Compound, Space group, System, Functional, Result
BaY₂Ag₃, #123, "(110) face, 7.9 Å thick", DFT-PBEsol, workfunction 2.91 eV
NbMo₃Al₄, #107, -, DFT-HSE06, longitudinal acoustic velocity (polycrystalline average) 6.763 km/s; polycrystalline transverse sound velocity 3.799 km/s; Debye temperature derived from elastic moduli 503.6 K